Simulation summary

formula & system & theory & remark & isotropic ²⁵Mg hyperfine coupling a [MHz] & axial ²⁵Mg hyperfine coupling b (A∥ = a + 2b) [MHz] \\
\hline
MgO (magnesium monoxide) & N–Ti defect pair (N_O–Ti_Mg), charge -1, spin 1, about C2 symmetry, nucleus: Mg with 1 N at 2.07 Å and 5 O at 2.13 to 2.15 Å, 2.93 Å from the atom with the most spin, mean of 2 alike & DD-PBE0 on HSE06 geometries & the isotropic part lacks core polarization & -0.33 & -0.15 \\